{"compound": "monoclinic ZnAl6SiN8", "space_group": "Pm, No. 6", "method": "PET-OMat-S (machine-learned potential)", "lowest zone-center optical phonon frequency (negative if imaginary) [cm^-1]": 165.6}